Simulation summary

HSE run on Ti2WC2Si [P3m1], Mn_Ti (site 3 of 4), 1 of 16 replaced finished: spin polarization near the Fermi level = 3.99 %, net μ_spin per cell = 4.018 μB, maximum spin magnetic moment on a single atom = 3.531 μB